compound & space group & system & functional & remark & calculated bandgap energy [eV] & experiment \\
\hline
CaAgSb & Pnma, orthorhombic & under biaxial strain of +1% in the (001) plane & r2SCAN+D4+SOC & doubtful: the gap is so narrow that the bands may be crossed or inverted & 0.09 & - \\
UPd2Si2 & I4/mmm, tetragonal & under biaxial strain of +3.6% in the (001) plane & LDA+SOC & - & 0.00 & unstrained UPd2Si2 (ThCr2Si2 type, I4/mmm): band gap 0 eV (a metal, no gap) \\
AgTeS2 & Pmn21, orthorhombic & under biaxial strain of +1% in the (010) plane & PBEsol & - & 0.00 & - \\
palmierite-type Ba3Nb2O8 & - & +1% (0001) biaxial strain, out-of-plane dimension fixed & revTPSS & - & 4.72 & - \\